Formula  Symmetry  System  Method  net magnetic moment μ [μB/atom]
HfVTiO6  P3m1, No. 156  P = 15 GPa  DFT-LDA  0.11
HfTiMoS6  -  sheet, on the lattice of HfSnMoS6  hybrid DFT (HSE06)  0.22